DFT results

MoCl₂* + H* → MoCl* + HCl* on Mo(321)
functional: optB88-vdW//rev-vdW-DF2
remark: this method puts whole depositions too far uphill
reaction energy with each species adsorbed separately: 2.46 eV

Ti-doped t-ZrO₂ (P42/nmc, 12.5% Ti on cation sites), polar-phase (001) in-plane lattice, ε∥ = 0%, this phase in its lowest-energy epitaxial orientation, single quasirandom Zr₂₈Ti₄O₆₄ supercell
functional: r2SCAN+rVV10
remark: the tetragonal cell is distorted, and is tetragonal only on average
mean qB(Ti): 2.34 e
mean qB(Zr): 2.69 e
mean qB(O): -1.33 e

non-crystalline Si₃N₄ with 4.3 NH₂ and 4.3 NH groups per square nanometre and MoF₅ grafted onto N by reaction of MoF₆ with a surface N-H group (HF released), H2 adsorbed, 1.16 nm² supercell
functional: transition-state theory on r2SCAN+rVV10
remark: not checked against measurements; one patch of a glass that a learned potential made; the precursor's own reaction is doubtful; the slab has a lower form
log10 of the pre-exponential for desorption of the adsorbed molecule without reaction, in s⁻¹, at 250 °C: 12.6
log10 k_des (k_des in s⁻¹) for desorption of the intact molecule at 150 °C: 12.7
log10 k_des (k_des in s⁻¹) for desorption of the intact molecule at 250 °C: 12.7
log10 k_des (k_des in s⁻¹) for desorption of the intact molecule at 350 °C: 12.6
log10 k_des (k_des in s⁻¹) for desorption of the intact molecule at 450 °C: 12.6

otherwise uncovered (10-10) surface of AlN, reaction NH2* → NH* + H* (decomposition of an adsorbed fragment; the group's H moves to a surface N atom that is three or more bonds from its site, and its N atom bonds to a surface Al atom that is two bonds from its site) at two bonded surface atoms (Al-NH2 and N-H), 1.23 nm² surface cell
functional: transition-state theory on r2SCAN+rVV10
remark: this method missed its lab check on barriers
base-10 logarithm of the rate constant (s⁻¹) at 1100 °C, with an intermediate as the initial state: 7.8
base-10 logarithm of the rate constant (s⁻¹) at 1350 °C, with an intermediate as the initial state: 8.6
base-10 logarithm of the rate constant (s⁻¹) at 1600 °C, with an intermediate as the initial state: 9.2

reaction Co(EtCp)2(g) + 5 H2(g) → Co(s) + 7 C2H4(g)
functional: rev-vdW-DF2
remark: this method missed its lab check, putting depositions too far uphill
reaction energy without zero-point or thermal corrections: 1.95 eV
reaction Gibbs energy at 200 °C with all gaseous species at partial pressures of 1 bar: 0.79 eV
reaction Gibbs energy at 300 °C with all gaseous species at partial pressures of 1 bar: 0.45 eV
reaction Gibbs energy at 400 °C with all gaseous species at partial pressures of 1 bar: 0.13 eV

α-quartz SiO2 (P3221), B on Si's site next to P on Si's site, charge -1, spin 1/2, about C1 symmetry, nucleus: B with 4 O at 1.46 to 1.49 Å, part of the defect, 2.83 Å from the atom with the most spin
functional: HSE06
remark: this charge is never the stable one; in a test radical the isotropic part was over 25% off the all-electron value
boron-11 hyperfine tensor eigenvalue closest to zero: -2.37 MHz
principal ¹¹B hyperfine coupling constant with the second-largest absolute value: -5.79 MHz
boron-11 HFC principal value (largest in magnitude): -6.94 MHz
core-polarization correction to the ¹¹B Fermi-contact hyperfine coupling: 0.26 MHz

silicon at the coincidence-lattice interface of rhodium (111) with the nitrogen-terminated (111) face of TiN, one impurity atom per 1.00 nm², near-coincidence match of 16:13 surface cells, in-plane rotation 13.9°, misfit accommodated by straining TiN -0.4% and -0.4%
functional: GGA-PBEsol
remark: not checked against measurements; an idealized interface, with no sites tried inside the TiN
segregation energy at the preferred site with respect to the substitutional position in bulk Rh (negative = exothermic): -0.20 eV

PtAl (P2₁3), freestanding 0.69 nm thick membrane with (110) surface orientation, made, 12 atomic layers, Al termination on both faces, as-cut d12 = 0.65 Å to the mixed Al/Pt subsurface layer
functional: RPBE on rescaled r2SCAN geometries
remark: not checked against measurements
energy per atom relative to the bulk crystal at 0 K: 0.418 eV atom⁻¹
excess energy normalized by the nominal surface area at 0 K: 1.55 J m⁻²

monolayer SnTe in the SnS structure, at +1% biaxial strain, in a form with the polar displacement turned along the zigzag axis, on the polar form's lattice
functional: r2SCAN+rVV10
remark: not checked against measurements
total energy with respect to the polar structure: 16.50 meV per 4-atom cell

chlorine-terminated silicon (100) in the 2×1 reconstruction (one Cl at each end of every dimer), one impact of a neutral 5 eV H atom, incident along the normal, on a line that passes 1.91 Å from Si 1.2 Å below the top and 0.14 Å from Si 2.5 Å below the top, slab at 0 K, depths below the host's highest atom, negative above it
functional: r2SCAN molecular dynamics
remark: one trajectory, not a mean
depth of the impinging particle after 40.2 fs of simulation time: -4.78 Å

alpha-Al2O3 (R-3c), Cl on O's site next to interstitial H, charge 0, C1 symmetry
functional: r²SCAN
d_min(H–Al) at the defect (80-atom host supercell, 1 k-point): 1.549 Å
total spin magnetic moment: 0 Bohr magnetons

Hf-alloyed SrTiO₃ perovskite with 2 Hf on the Ti sublattice per 8 formula units, one quasi-random cell, stress-free, space group Cc
functional: r2SCAN+rVV10
remark: not checked against measurements; functionals give different space groups
normalised weight w_O at the valence band edge: 0.98
fractional contribution of titanium to the conduction band edge: 0.90
fractional contribution of oxygen to the conduction band edge: 0.07

gas-phase reaction MoO2Cl2 → MoO2Cl + Cl
functional: a collision-limit estimate on CCSD(T)//PBE0-D3(BJ) with Lindemann falloff
remark: not checked against measurements
log10(k_max / s⁻¹) at 300 °C in 100 Pa N₂, with k_max an upper bound on the rate constant: -20.5

gas-phase reaction Al(Me-amd)(CH3)2 → Al(CH3NC(CH3)NCH2)(CH3)2 + H, Me-amd: N,N'-dimethylacetamidinate
functional: a collision-limit estimate on ωB97M(2)//PBE0-D3(BJ) with Lindemann falloff
remark: not checked against measurements
log10(k_max / s⁻¹) at 300 °C in 100 Pa N₂, with k_max an upper bound on the rate constant: -17.1

excess Cu atom in non-crystalline ZnSnO₃, EF = Eg/2 above the VBM
functional: PBEsol on r2SCAN geometries
remark: not checked against measurements; a learned potential made the glass
most stable charge state: 2 e

amorphous Ga-Zn oxide (Ga:Zn = 1:2), Zn atom (bonded to 4 O; 3.74 Å from the defect) at interstitial H (charge +1; as a hydroxyl; nearest metals Zn at 2.5 Å, Zn at 2.7 Å, Zn at 2.8 Å, Ga at 2.8 Å and Ga at 3.1 Å)
functional: HSE06 on r2SCAN geometries
remark: such values missed their lab check; a learned potential made the glass; includes a lasting rearrangement of the glass
C_Q(⁶⁷Zn): 22.9 MHz

Pt(111) without adsorbates, one impact of a neutral 6.8 eV Xe atom, incident at 30° from the normal, on a line that passes 0.41 Å from Pt at the top and 0.81 Å from Pt 2.3 Å below the top, slab at 0 K
functional: r2SCAN molecular dynamics
remark: one trajectory, not a mean
kinetic energy of the atoms remaining in or on the target in the last MD frame (346 fs): 2.29 eV
final potential energy gain after 346 fs: 1.69 eV
energy lost to the surrounding solid (modeled as damping) by the end of the simulation at 346 fs: 0.89 eV

Mo_Si at the (112)[1-10] symmetric tilt grain boundary in C11b MoSi₂, substituting on the most compressed Si site, one antisite atom per 0.82 nm²
functional: r²SCAN
remark: not checked against measurements
E_seg relative to a substitutional site in bulk MoSi₂ (negative if bound): -0.52 eV

gaseous MoCpBr2⁻, anion of: dibromo(cyclopentadienyl)molybdenum
functional: ωB97M-V//ωB97X-D3(BJ)
multiplicity of the most stable spin state: 3

cleavage of the Sn-O bond in Sn(OH)₃-OSi(OH)₃ (a model cluster for Sn silicate) by aqueous H₃PO₄, 3 added explicit waters, c(etchant) = 1 mol/L, via initial addition of the new group to the metal
functional: r2SCAN-D4/SMD//B3LYP-D4
remark: this method missed its lab check; the vibrations don't confirm a saddle; the metal has fewer neighbors than in many solids, so may react far more easily than its film; the metal may hold too few waters; ωB97M-V's barriers on metals are below measured ones; forms with a further bridge, which can be much lower, were left out
Gibbs energy of activation at 25 °C taken as the largest increase from the reactants or any preceding minimum: 53.9 kJ mol⁻¹
log10 of the reaction rate per bond in 1/s from the Eyring equation at 25 °C with 1 M etchant: 3.3

ZnF₂ surface with (110) orientation, reaction Zn* + F* + SiI4(g) → ZnI* + SiFI3(g) at a top Zn atom (originally bonded to 5 F), 1.65 nm² surface cell
functional: r2SCAN+rVV10
remark: not checked against measurements
reaction energy of ligand uptake: -1.04 eV

diamond (carbon), substitutional Y, charge-neutral, 1 unpaired spin
functional: r2SCAN + T-matrix
remark: not checked against measurements; leaves out scattering by the defect's spin or reorientation; rough, as a distortion around the defect is nearly unstable
phonon-scattering resonance frequency f_res: 2.1 THz

gas-phase reaction [LuI3]2 → 2 LuI3
functional: a collision-limit estimate on PBE0-D3(BJ)
remark: not checked against measurements
maximum possible log10 k∞ at 200 °C, k∞ in s⁻¹: -3.5
maximum possible log10 k∞ at 300 °C, k∞ in s⁻¹: 0.5
maximum possible log10 k∞ at 400 °C, k∞ in s⁻¹: 3.3

Si-doped polar orthorhombic (Pca2_1) Hf₀.₅Zr₀.₅O₂ with Si on 3.12% of the cation sites and uncompensated vacancies on 3.12% of the O sites, stress-free, Zr₁₆Hf₁₅SiO₆₂ SQS supercell, one configuration
functional: r2SCAN+rVV10
remark: not checked against measurements
lattice constant a: 5.252 Å
unit-cell parameter b: 5.020 Å
cell length c: 5.067 Å

gas-phase reaction Si(NH2)(NMe2)3 → Si(NMe2)3 + NH2
functional: a collision-limit estimate on r2SCAN-D4//PBE0-D3(BJ)
remark: not checked against measurements
maximum possible log10 k∞ at 200 °C, k∞ in s⁻¹: -28.4
maximum possible log10 k∞ at 300 °C, k∞ in s⁻¹: -20.2
maximum possible log10 k∞ at 400 °C, k∞ in s⁻¹: -14.4

gaseous YCp3⁺, doublet, cation of: tris(cyclopentadienyl)yttrium
functional: ωB97X-D3(BJ)
zero-point vibrational energy: 6.899 eV

Pbcn HfO₂ with Sn on 3.12% of cation sites and uncompensated O vacancies on 3.12% of O sites, stress-free, Hf₃₁SnO₆₂ SQS supercell, one configuration
functional: r2SCAN+rVV10
remark: not checked against measurements
energy relative to the polar o-phase (Pca2_1): 64.0 meV per formula unit

Cu (Fm-3m), free-standing 1.24 nm thick (111) film, 6 atomic layers, 300 K, current along [10-1]
functional: RPBE on rescaled r2SCAN geometries
remark: not checked against measurements
ballistic electrical conductance per unit transverse length: 18.8 G₀/nm
area-normalized ballistic conductance: 1.14 ×10¹⁵ S/m²
ballistic conductance per area normalized to the bulk value: 1.02
ratio of electrical conductivity to that of the bulk for a common constant relaxation time: 0.983

silver (Fm-3m), Cu solute–vacancy exchange jump into a neighboring Ag site, 2.9 Å hop along (0, 0.5, 0.5) in fractional coordinates
functional: LAK + a wind-force scattering model
remark: the same calculation in r2SCAN missed its lab check
wind effective charge–resistivity product K for current along the hop direction (negative if the atom is pushed with the electrons): -117 μΩ·cm

clean monoclinic ZrO₂(-111) substrate after O₃ adsorption, molecularly adsorbed at 0.75 per nm²
functional: HSE06-D3//r2SCAN+rVV10
Ead (negative values indicate attraction to the surface): -1.01 eV

amorphous InGaZnO₄ generated with a cooling rate of 3 K/ps, O atom (bonded to 2 In and 2 Zn; 3.23 Å from the defect) at an O vacancy (charge +2; the missing O was bonded to 2 In and 1 Zn; nearest metals In at 2.2 Å, Zn at 2.5 Å, Ga at 2.9 Å, In at 3.4 Å and Zn at 3.5 Å)
functional: r²SCAN
remark: not checked against measurements; a learned potential made the glass; without the cell's charged background, about 0.2 eV higher per unit of positive charge; with the core hole its sign may differ
O 1s binding energy shift without final-state effects, relative to the O average in the defect-free film: 0.72 eV
change in the atom's initial-state O 1s binding energy on introducing the defect: 0.38 eV

3C-silicon carbide (F-43m), interstitial N atom, in the lowest-energy configuration along its migration path
functional: r²SCAN
remark: not checked against measurements
lowest principal value of the defect elastic dipole, q = +1, Fermi energy at the valence-band maximum (expansion positive): 8.6 eV
intermediate principal value of the elastic dipole tensor (positive = expansive) for charge state +1, Fermi level at the VBM: 12.0 eV
P_max(q = +1, EF = E_VBM), largest eigenvalue of the elastic dipole tensor (positive = expansion): 24.8 eV